{"formula": "non-crystalline HfO2 with 6.7 surface OH groups per square nanometer", "case": "tetrakis(dimethylamido)hafnium adsorbed on a full inhibitor layer of ethanethiol (bound by EtSH + OH* → C2H5S* + H2O; 3.3 per nm²), less one molecule per cell,, simulation cell cross-section 1.19 nm²", "xc": "r²SCAN+rVV10", "remark": "one patch of a glass that a learned potential made", "shortest distance from the molecule's N to the surface's H [Å]": 1.71, "height of the precursor's Hf above the undisturbed layer's top heavy atom [Å]": -0.1, "net Bader charge of the adsorbed molecule [e]": 0.05}
{"formula": "antiparallel bilayer of SnSe2 on HfSe2 in AbC CbA stacking", "case": "site order bottom to top, uppercase = anion, coherently strained layers", "xc": "HSE06-D3(BJ) on r²SCAN+rVV10 geometries", "remark": "not checked against measurements", "electrostatic potential step (vacuum above minus below) [mV]": 35.2}
{"formula": "S-covered Cu(110) at a coverage of 1.4 S atoms/nm², starting from the clean surface", "case": "0.72 nm^2 surface supercell", "xc": "rev-vdW-DF2//r²SCAN+rVV10", "remark": "r2SCAN+rVV10 missed its lab check on level shifts", "work function [eV]": 4.90, "change in work function from the unmodified surface [eV]": 0.17}
{"formula": "reaction step NiCl2* + Al(CH3CH(CH2)CH3)2* → NiCl* + Al(CH3CH(CH2)CH3)2Cl* on NiAl(110) with both Al and Ni in the terminating layer", "xc": "harmonic transition-state theory on r²SCAN+rVV10//rev-vdW-DF2", "remark": "the same calculation in rev-vdW-DF2 missed its lab check on barriers; the saddle has no imaginary mode on a rigid slab", "log10 of the forward rate constant in s⁻¹ (200 °C, per site at unit coverages)": 8.2, "log10 of the forward rate constant in s⁻¹ (300 °C, per site at unit coverages)": 8.9, "log10 of the forward rate constant in s⁻¹ (400 °C, per site at unit coverages)": 9.4, "log10 of the backward rate constant in s⁻¹ (300 °C, per site at unit coverages)": 10.1}
{"formula": "bare Re(0001)", "case": "etch step HF(g) → F (on 3 Re) + H (on 3 Re) (HF breaking its H-F bond), 1.05 nm² cell", "xc": "r²SCAN+rVV10", "F-H distance at the transition state (a bond that the reaction breaks) [Å]": 1.23, "lower bound on the transition state's imaginary frequency [cm-1]": 1118}
{"formula": "elementary step HBr* + O* → OH* + Br* on tetragonal MoSi2(112) with Si termination", "xc": "r²SCAN+rVV10//rev-vdW-DF2", "remark": "not checked against measurements", "reaction energy (each species adsorbed separately) [eV]": -1.93}
{"formula": "Si2H6* dissociation into SiH3SiH2* + H* on ScSi(010) (Sc/Si termination, c < a < b setting)", "xc": "optB88-vdW//rev-vdW-DF2", "remark": "not checked against measurements", "reaction energy (each species adsorbed separately) [eV]": -0.38}
{"formula": "H_i near the SiO2/Si-strained Si0.75Ge0.25(001) interface", "case": "6.8 Å into the Si0.75Ge0.25 from interface 2, bonded to 1 Ge + 1 Si at charge +1, bonded to 1 Si at charge -1, Fermi level at the VBM of Si0.75Ge0.25, against H2 molecules", "xc": "r2SCAN meta-GGA", "remark": "one site in one model; its depth differs with its charge; not checked against measurements", "formation energy (charge -1) [eV]": 1.83}
{"formula": "hexagonal La2O3", "case": "Cr_La, lowest-energy configuration for each charge state", "xc": "DD-r²SCAN", "remark": "not checked against measurements", "relaxation volume (charge +1, Fermi level at the valence band top) [Å³]": -1.8, "relaxation volume (charge +1, Fermi level at the conduction band bottom) [Å³]": -1.3}
{"formula": "alpha-quartz SiO2", "sg": "P3221", "case": "Cu on Si's site, charge -2, spin 1/2, about C2 symmetry, nucleus: Si with 4 O at 1.59 to 1.62 Å, 5.94 Å from the atom with the most spin, mean of 2 alike", "xc": "HSE06 hybrid DFT", "net spin on the atom (in its Voronoi cell) [electrons]": 0.000}
{"formula": "bare TiN(100)", "case": "reaction SiMe2(NMe2)2 → SiMe2(NMe2)* + NMe2* (dissociative adsorption), 1.16 nm² cell", "xc": "rev-vdW-DF2//r²SCAN+rVV10", "remark": "r2SCAN+rVV10 missed its lab check on barriers; crowded by its periodic images", "transition-state energy (relative to the separated reactants) [eV]": -0.72, "reverse barrier [eV]": 0.18}
{"formula": "non-crystalline Al2O3 with 7.2 surface OH groups per square nanometer", "case": "full inhibitor layer of 1-hexyne (bound by BuCCH + H* → C6H11*), 3.6 molecules per nm² in a 1.11 nm² surface cell", "xc": "r²SCAN+rVV10", "remark": "one patch of a glass that a learned potential made; sensitive to the site; the slab has a lower form; this layer may not form", "mean length of the C-O bonds to the surface [Å]": 1.36, "mean Bader charge of a molecule's largest adsorbed fragment [e]": 0.59, "change in the cell's dipole moment from the uninhibited surface (positive if its positive end points outward) [e Å]": -0.07}
{"formula": "Si", "case": "Al_Si–Cr_i pair, charge +1, spin 2, about Cs symmetry, nucleus: Si with 4 Si at 2.33 to 2.42 Å and 1 Cr at 2.53 Å, 2.53 Å from the atom with the most spin, mean of 2 alike", "xc": "r²SCAN on HSE06 geometries", "remark": "the isotropic part lacks core polarization", "isotropic ²⁹Si hyperfine coupling a [MHz]": 7.57, "axial ²⁹Si hyperfine coupling b (A∥ = a + 2b) [MHz]": 1.07}
{"formula": "Mo(NH)Cl/β-Mo2N(001) (mixed Mo/N termination)", "xc": "r²SCAN+rVV10//rev-vdW-DF2", "remark": "the same calculation in rev-vdW-DF2 missed its lab check", "formation energy (against Mo(s), HCl(g), NH3(g) and H2(g)) [eV]": -1.83}
{"formula": "the gas-phase dissociative ionization e⁻ + YCl3(OH2) → YCl3⁺ + H2O + 2 e⁻", "xc": "B2GP-PLYP-D3(BJ)//ωB97X-D3(BJ)", "remark": "not checked against measurements", "thermochemical threshold energy at 0 K [eV]": 11.81}
{"formula": "gas-phase reaction Ir(cod)Cp → Ir(cod) + Cp", "case": "cod: 1,5-cyclooctadiene", "xc": "a collision-limit estimate on CCSD(T)//PBE0-D3(BJ) with Lindemann falloff", "remark": "not checked against measurements", "log10 of an upper bound on the rate constant in s⁻¹ (300 °C, in 100 Pa of N2)": -23.2}
{"formula": "AlN", "case": "Va_Al, spin-polarized, total moment 1 μB at charge state -2 and 0 μB at charge state -3, not the lowest-energy structure but a metastable one at charge state -2", "xc": "DD-r²SCAN", "transition level above valence band (-2/-3) [eV]": 3.38, "transition level below conduction band (-2/-3) [eV]": 3.26}
{"formula": "amorphous mixed oxide of indium, gallium and zinc in the atomic proportions 1:1:2", "case": "O atom (bonded to 2 Ga and 1 Zn at 1.85 to 2.06 Å), quenched, defect-free, sample ID 3", "xc": "r2SCAN meta-GGA", "remark": "such values missed their lab check; a learned potential made the glass", "quadrupole coupling C_Q of ¹⁷O [MHz]": 1.70, "field-gradient asymmetry η": 0.75}
{"formula": "amorphous mixed oxide of indium, gallium and zinc in the atomic proportions 10:1:1", "case": "In atom (with a share of the trapped electrons; neighbours O at 2.16, 2.17, 2.35 and 2.48 Å; nearest metal Zn at 2.57 Å; 2.58 Å from the defect) at interstitial H (charge -1; as a hydroxyl; nearest metals In at 2.6 Å, Ga at 2.6 Å, Ga at 2.8 Å, In at 2.8 Å and In at 3.1 Å)", "xc": "r2SCAN meta-GGA", "remark": "a learned potential made the glass; it may ionize in a larger cell; metals trap two of the electrons, and in HSE06 such forms are almost never as stable as charge +1; includes a lasting rearrangement of the glass", "gain of s electrons in the atom's sphere (relative to the same atom without the defect)": 0.17}
{"formula": "the reaction SiClI* → SiI* + Cl* on Ru/Si-terminated CsCl-type RuSi(110)", "xc": "harmonic transition-state theory on RPBE//rev-vdW-DF2", "log10 of the forward rate constant in s⁻¹ (200 °C)": 6.3, "log10 of the forward rate constant in s⁻¹ (300 °C)": 7.4, "log10 of the forward rate constant in s⁻¹ (400 °C)": 8.2, "log10 of the backward rate constant in s⁻¹ (300 °C, per site at unit coverages)": 11.1}
{"formula": "the reaction AlH(hfac)* → Al(hfac)* + H* on Ru(0001)", "case": "hfac: hexafluoroacetylacetonate", "xc": "r²SCAN+rVV10//rev-vdW-DF2", "remark": "the same calculation in rev-vdW-DF2 missed its lab check", "activation barrier from the adsorbed reactant [eV]": 0.08}
{"formula": "parallel-stacked bilayer MoSe2 along the AbA BcB → AbA CaC sliding path", "case": "P_⊥ = 1 GPa, sites bottom → top, anions uppercase", "xc": "optB86b-vdW", "remark": "not checked against measurements; sensitive to the choice of valence shells", "sliding barrier [meV per unit cell]": 23.64, "sliding barrier per area [meV/Å²]": 2.520, "peak interlayer shear stress [MPa]": 670}
{"formula": "neutral Be atom interacting with a neutral B atom in vacuum", "case": "most stable electronic state found within the spin-unrestricted approach", "xc": "scalar-relativistic r²SCAN", "net number of unpaired spins (0.05 Å apart)": 1, "net number of unpaired spins (0.07 Å apart)": 1, "net number of unpaired spins (0.1 Å apart)": 1, "net number of unpaired spins (0.125 Å apart)": 1, "net number of unpaired spins (0.15 Å apart)": 1, "net number of unpaired spins (0.2 Å apart)": 1}
{"formula": "beta-Si3N4", "sg": "P63/m, hexagonal", "case": "Fe_i, spin-polarized, total moment 2 μB at charge state 0 and 3 μB at charge state -1, not the lowest-energy structure but a metastable one at charge state 0", "xc": "r²SCAN + one-dimensional multiphonon theory with HSE06 coupling", "remark": "a lower electronic state was found; from an extrapolated curve; other routes probably dominate; depends on where the coupling is taken; such values missed their lab check badly, and real capture can be far faster", "direct multiphonon capture cross-section at 300 K (hole capture at charge -1) [cm²]": 3.5e-16}